With r2SCAN+rVV10, we obtain for AlEt3 adsorbed on bare cubic TaN(100), distorted (intact molecule, surface coverage 0.65 nm^-2) (remark: the thin slab distorts; the surface is metastable, as it has a lower form) a closest bonding distance of adsorbate C to surface Ta of 2.58 Å, a closest bonding distance of adsorbate H to surface Ta of 2.23 Å, a closest bonding distance of adsorbate Al to surface N of 1.89 Å, a largest Al-C bond length change upon adsorption of 0.109 Å and a largest C-H bond length change upon adsorption of 0.010 Å.